Simulation summary

Compound  Space group  System  Method  Calculated band gap [eV]
YInN2  P3m1  on the lattice of ScInN2  HSEsol  1.98